crystal  symmetry  method  remark  energy of mixing from Cs2Sr2STe2 and K2Sr2STe2 in the C2/m structure [meV/atom]
Sr$_2$KCsSTe$_2$  Cm  HSE06  doubtful: the cell and its end members may not have kept one structure  13.83